Computed values

Crystal	Symmetry	Case	Theory	Surface energy σ [J m-2]
orthorhombic ZrFeIr (0 3 1)	No. 74	-	r²SCAN	2.59
Ba2BiF2	I4/mmm	(103) surface	r²SCAN	0.45
CaMnO3	Pnma	(100) surface	r²SCAN+U	1.39
orthorhombic Sr3Au3Al2 (0 4 1)	No. 63	-	r²SCAN	0.61